Simulation summary

B2 Hg1 O6 Sr2 in R-3m, under biaxial strain of -3% in the (0001) plane by r2SCAN => out-of-plane strain ε⊥ for the (0001) orientation 2.724 %
ordered MgSe0.25Te0.75 in P3m1, under biaxial strain of -0.5% in the (0001) plane by LDA => out-of-plane strain ε⊥ for the (0001) orientation 0.482 %
beta-Si3N4 in P6_3/m, under biaxial strain of +2% in the (0001) plane by PBEsol => out-of-plane strain ε⊥ for the (0001) orientation -0.753 %
Ba2 La1 O6 Sb1 in R-3, under biaxial strain of -1% in the (0001) plane by PBE => out-of-plane strain ε⊥ for the (0001) orientation 1.070 %
C2 Hf2 N1 Zr1 in P3m1, under biaxial strain of -1.2% in the (0001) plane by PBE => out-of-plane strain ε⊥ for the (0001) orientation 0.619 %
Al1 As1 B1 N1 in P-6m2, under biaxial strain of +0.5% in the (0001) plane by PBE+D3(BJ) => out-of-plane strain ε⊥ for the (0001) orientation -0.148 %
8H-ZnS, under biaxial strain of -2% in the (0001) plane by PBEsol => out-of-plane strain ε⊥ for the (0001) orientation 1.327 %
rhombohedral BaTiO3, under biaxial strain of -3% in the (0001) plane by PBEsol => out-of-plane strain ε⊥ for the (0001) orientation 1.190 %
Al2 Ga1 N3 in P3m1, under biaxial strain of +3% in the (0001) plane by PBE => out-of-plane strain ε⊥ for the (0001) orientation -1.058 %
ordered Ta0.5Nb0.5Te2 in P-6m2, under biaxial strain of -1% in the (0001) plane by rev-vdW-DF2 => out-of-plane strain ε⊥ for the (0001) orientation 0.413 %
In1 N7 Sc6 in R-3m, under biaxial strain of -2% in the (0001) plane by PBEsol => out-of-plane strain ε⊥ for the (0001) orientation 0.982 %
β-NaS, under biaxial strain of +0.5% in the (0001) plane by PBEsol => out-of-plane strain ε⊥ for the (0001) orientation -0.225 %
RbPb2PBr2 in P-6m2, +1% biaxial strain in the (0001) plane by PBE => out-of-plane strain ε⊥ for the (0001) orientation -0.629 %
Co4 Cr1 Fe1 Ge2 in R-3m, under biaxial strain of -2% in the (0001) plane by PBEsol => out-of-plane strain ε⊥ for the (0001) orientation 1.368 %
S7 Se1 Ta1 W3 in P3m1, under biaxial strain of +3% in the (0001) plane by PBE+D3(BJ) => out-of-plane strain ε⊥ for the (0001) orientation -0.861 %
ordered Ge0.125Si0.875 in R3m, under biaxial strain of -0.8% in the (0001) plane by PBEsol => out-of-plane strain ε⊥ for the (0001) orientation 0.371 %